Simulation summary

When an O atom (of a hydroxyl; neighbours Zn at 1.87 Å (which has 4 O), Zn at 1.93 Å (4 O); H at 0.989 Å; 0.99 Å from the defect) at interstitial H (charge +1; as a hydroxyl; nearest metals Zn at 2.4 Å, Zn at 2.5 Å, Zn at 2.7 Å, In at 3.1 Å and Ga at 3.4 Å) in InGaZnO₄ in a low-density amorphous state at 5.53 g/cm³ (1 eV broadening, energy scale calibrated to ZnO's measured peak) is calculated with r2SCAN with a full core hole (remark: not checked against measurements; a learned potential made the glass; includes a lasting rearrangement of the glass), the O K-edge XAS peak cross-section (1st of 2 peaks) is 0.70 Mb and the O K-edge absorption cross section at the 2nd of 2 peaks is 1.49 Mb. When the gas-phase ion-pair formation e⁻ + GeMe(NMe2) → GeMe⁺ + NMe2⁻ + e⁻ is calculated with PBE0-D3(BJ)//ωB97X-D3(BJ) (remark: not checked against measurements), the thermodynamic energy threshold E_thr at 0 K is 9.80 eV. We ran DFT-r2SCAN on Al2O3 in R-3c (corundum-type structure, in tension along [10-1-1], other stresses relaxed) and found that its lateral strain in the [-12-10] direction at 11.2% elongation is -3.2 % and its lateral strain in the [-12-10] direction at 12.5% elongation is -3.6 %. When a Cr interstitial in tetragonal TiPbO₃ in #99 is calculated with DD-RSH-CAM (remark: a lower state may be missing; this method missed its lab check on levels), the ZPL of the conduction-band-to-defect transition (initial charge state +3) is 2.80 eV, the Franck–Condon relaxation energy on electron trapping by the +3 charge state is 0.61 eV, the mean energy of the phonons coupled to electron capture by a center of charge +3 is 65 meV, the Huang–Rhys factor (lower bound) for electron capture in the +3 charge state is 9.4, the classical NMP barrier (e⁻ capture, initial charge state +3) is 1.96 eV and the vertical emission energy for radiative electron capture by the +3 state is 2.19 eV. When a C atom (bonded to O and 2 C; one of 2 alike) of intact adsorbed acetylacetone (enol) on pristine GaAs(110) (coverage 0.74 per nm²) is calculated with r2SCAN ΔSCF on r2SCAN+rVV10 geometries (remark: its lab check passed, but had no case like this; less sure, as electrons probably drifted into a level that the hole pulls down), the C 1s core-level binding energy (CLBE, from the surface's pre-adsorption vacuum level, aligned to one measured peak) is 291.89 eV. We ran scalar-relativistic PBE0 on a pair of neutral F and Si atoms in vacuum (lowest electronic state found, head-on collision, by centre-of-mass energy) (remark: not checked against measurements) and found that its apsis of the collision at 1000 eV is 0.3294 Å and its apsis of the collision at 3000 eV is 0.1987 Å. When N on the O site in beta-Ga₂O₃ (charge 0, spin 1/2, on the O site with 3 Ga at a mean 1.87 Å, about Cs symmetry, nucleus: Ga with 3 O at 1.84 to 1.87 Å and 1 N at 1.88 Å, 1.88 Å from the atom with the most spin, mean of 2 alike) is calculated with DD-PBE0 on HSE06 geometries, the ⁶⁹Ga nuclear quadrupole coupling eQV_zz/h is 15.9 MHz and the N↑ − N↓ in the atom's Voronoi cell is -0.001 electrons. We ran scalar-relativistic Hartree-Fock on a pair of neutral Al and Mo atoms in vacuum (lowest electronic state found, head-on collision, by centre-of-mass energy) (remark: not checked against measurements) and found that its apsis of the collision at 1 eV is 2.224 Å, its apsis of the collision at 3 eV is 1.963 Å, its apsis of the collision at 10 eV is 1.617 Å, its apsis of the collision at 30 eV is 1.313 Å, its apsis of the collision at 100 eV is 1.018 Å and its apsis of the collision at 300 eV is 0.748 Å. When the reaction Hf(OtBu)4 → C16H35HfO4* + H* (by C-H scission; Hf(OtBu)4 = tetrakis(tert-butoxo)hafnium) at a full inhibitor layer of pyridine (bound by pyridine → C5H4N* + ½ H2; 4.7 per nm²) on clean (111) surface of copper (1.48 nm² cell, gas at 10 Pa) is calculated with transition-state theory on optB88-vdW//r2SCAN+rVV10 (remark: not checked against measurements; a higher saddle may lie on the way; assumes that the H is carried off; the inhibitors move aside, over an unknown barrier; with estimated vibrations), the log₁₀ of the net reaction rate per surface site (s⁻¹) at 150 °C, side reactions ignored is -30.3, the log₁₀ of the net reaction rate per surface site (s⁻¹) at 250 °C, side reactions ignored is -25.6 and the log₁₀ of the net reaction rate per surface site (s⁻¹) at 350 °C, side reactions ignored is -22.3. We ran harmonic transition-state theory on rev-vdW-DF2 on dissociation of adsorbed H₂ into 2 adsorbed H atoms on Mo(110) (remark: this method missed its lab check on barriers; it probably has a faster way to split) and found that its log10 of the rate constant of the forward reaction in s⁻¹ at 200 °C is 12.9, its log10 of the rate constant of the forward reaction in s⁻¹ at 300 °C is 13.0, its log10 of the rate constant of the forward reaction in s⁻¹ at 400 °C is 13.0, its log10 kb (s⁻¹ per site, unit coverages) at 300 °C is 4.7 and its log₁₀ of the surface reaction probability per collision from the gas phase at 300 °C is 0.0. When a native Hf interstitial in m-HfO₂ (in its lowest form at each charge) is calculated with HSEsol (remark: not checked against measurements), the minimum eigenvalue of the elastic dipole tensor P(q = +2), electron chemical potential at the VBM (positive for a defect that expands the host) is 8.4 eV, the second-largest principal value of the elastic dipole tensor Pij at q = +2 with the Fermi level at the valence band edge (positive sign for expansion) is 21.5 eV and the highest elastic dipole principal value for the defect with charge +2, Fermi level at the top of the valence band (expansion positive) is 25.6 eV. We ran ωB97M-V//ωB97X-D3(BJ) on the gas-phase dissociation WOCl → WO + Cl (remark: not checked against measurements; a ground state's spin is unsure) and found that its BDE at 0 K is 4.42 eV.